Calculated properties

β-lutetium pyrosilicate; r²SCAN (remark: without LO-TO splitting); top zone-centre optical mode 1107 cm-1